hydroxylated monoclinic HfO₂(1̄11) slab with a terminal OH density of 2.3 nm⁻² and a bridging OH density of 2.3 nm⁻², tetrakis(dimethylamido)hafnium adsorbed on a full inhibitor layer of aniline (bound by aniline + OH* → C6H6N* + H2O; 4.6 per nm²), less one molecule per cell,, 1.31 nm² cell / HSE06-D3(BJ)//r2SCAN+rVV10 (remark: not checked against measurements) / molecular adsorption energy (negative if bound) -0.80 eV
Ru(0001) with O adatoms occupying 25% of the hcp hollow sites in a (2×2) array, HfCl4 adsorbed on a full inhibitor layer of aniline (bound by aniline → C6H6N* + ½ H2; 4.0 per nm²), 1.76 nm² cell / rev-vdW-DF2//r2SCAN+rVV10 (remark: not checked against measurements) / molecular adsorption energy (negative if bound) -0.32 eV
β-Si₃N₄(0001) surface with OH and NH densities of 6.0 and 6.0 nm⁻², respectively, (benzene)(1,3-cyclohexadiene)ruthenium adsorbed, 1.50 nm² cell / rev-vdW-DF2//r2SCAN+rVV10 (remark: not checked against measurements; the slab has a lower form) / molecular adsorption energy (negative if bound) -0.62 eV
clean (110) surface of tungsten, MoCl5 adsorbed on a full inhibitor layer of butanethiol (bound by BuSH → C4H9S* + ½ H2; 6.1 per nm²), 1.48 nm² cell / rev-vdW-DF2//r2SCAN+rVV10 (remark: not checked against measurements; the adsorbed precursor is ionized, so this holds only at about one per cell) / molecular adsorption energy (negative if bound) -1.31 eV
bare TiN(100) surface, tris(methylcyclopentadienyl)yttrium adsorbed on a full inhibitor layer of aniline (bound by aniline → C6H6N* + ½ H2; 4.5 per nm²), less one molecule per cell,, 1.78 nm² cell / optB88-vdW//r2SCAN+rVV10 (remark: not checked against measurements) / molecular adsorption energy (negative if bound) -1.03 eV
amorphous SiO₂ with 4.1 OH per 100 Å² of surface, MoO2Cl2 adsorbed on a full inhibitor layer of phenol (bound by phenol + OH* → C6H5O* + H2O; 4.1 per nm²), 1.45 nm² cell / HSE06-D3(BJ)//r2SCAN+rVV10 (remark: not checked against measurements; one patch of a glass that a learned potential made; the slab has a lower form) / molecular adsorption energy (negative if bound) -0.62 eV
OH-terminated disordered RuO₂ layer on Ru(0001) at 3.8 OH/nm², modelling native ruthenium oxide, H2 adsorbed on a full inhibitor layer of acetylacetone (enol) (bound by Hacac + OH* → C5H7O2* + H2O; 2.5 per nm²), 1.57 nm² cell / optB88-vdW//r2SCAN+rVV10 (remark: r2SCAN+rVV10 missed its lab check on layers' densities and losses; its electronic state is in doubt; one patch of a glass that a learned potential made) / molecular adsorption energy (negative if bound) -0.14 eV
amorphous Al2O3 with 7.2 OH per nm², carrying the product of O-H* + MoCp2H2 → O-MoH2(C5H5)* + CpH, H2 adsorbed, 1.11 nm² cell / HSE06-D3(BJ)//r2SCAN+rVV10 (remark: not checked against measurements; one patch of a glass that a learned potential made; the slab has a lower form) / molecular adsorption energy (negative if bound) -0.13 eV
clean (0001) surface of cobalt, bis(ethylcyclopentadienyl)ruthenium adsorbed on a full inhibitor layer of butylphosphonic acid (bound by BuPO3H2 → PC4H10O3* + ½ H2; 5.4 per nm²), less one molecule per cell,, 1.47 nm² cell / optB88-vdW//r2SCAN+rVV10 (remark: not checked against measurements) / molecular adsorption energy (negative if bound) -0.97 eV
bare Cu(111), bis(ethylcyclopentadienyl)ruthenium adsorbed on a full inhibitor layer of 1,2,4-triazole (bound by triazole → C2H2N3* + ½ H2; 5.4 per nm²), 1.48 nm² cell / rev-vdW-DF2//r2SCAN+rVV10 (remark: not checked against measurements) / molecular adsorption energy (negative if bound) -0.78 eV
Cl/Si₀.₅Ge₀.₅(100)-(2×1) (two Cl per dimer, one on each atom), GeCl4 adsorbed, 1.22 nm² cell / rev-vdW-DF2//r2SCAN+rVV10 (remark: not checked against measurements; one random arrangement of the alloy) / molecular adsorption energy (negative if bound) -0.27 eV
native oxide of molybdenum, modeled as amorphous MoO₃ with 4.1 OH per nm², bis(ethylcyclopentadienyl)ruthenium adsorbed on a full inhibitor layer of acetic acid (bound by AcOH + OH* → C2H3O2* + H2O; 4.1 per nm²), less one molecule per cell,, 1.46 nm² cell / optB88-vdW//r2SCAN+rVV10 (remark: not checked against measurements; a structure isn't fully relaxed; one patch of a glass that a learned potential made; the reference layer relaxed to a lower form) / molecular adsorption energy (negative if bound) -1.01 eV
(2×1)-reconstructed Si(100) with each dimer capped by one NH₂ and one H (NH₂ groups all on the same side of the row), MoOCl4 adsorbed, 1.18 nm² cell / optB88-vdW//r2SCAN+rVV10 (remark: not checked against measurements; an electron probably moves on adsorption) / molecular adsorption energy (negative if bound) -1.51 eV
wurtzite CoO(0001) with 5.7 bridging OH per nm² (a model of cobalt's native oxide), MoO2Cl2 adsorbed on a full inhibitor layer of butanethiol (bound by BuSH + OH* → C4H9S* + H2O; 5.7 per nm²), 1.40 nm² cell / optB88-vdW//r2SCAN+rVV10 (remark: not checked against measurements; this method nearly closes the oxide's gap) / molecular adsorption energy (negative if bound) -0.45 eV
clean (110) surface of molybdenum, (tert-butylimido)tris(dimethylamido)tantalum adsorbed on a full inhibitor layer of butanethiol (bound by BuSH → C4H9S* + ½ H2; 5.9 per nm²), less one molecule per cell,, 1.54 nm² cell / rev-vdW-DF2//r2SCAN+rVV10 (remark: not checked against measurements; its electronic state is in doubt) / molecular adsorption energy (negative if bound) -0.63 eV
hydroxylated wurtzite ZnO(0001) (5.6 bridging OH/nm²), MoF6 adsorbed, 1.08 nm² cell / ωB97M-V//r2SCAN+rVV10 (remark: not checked against measurements; includes a rearrangement of the surface; the polar slab has an unscreened field) / molecular adsorption energy (negative if bound) -3.38 eV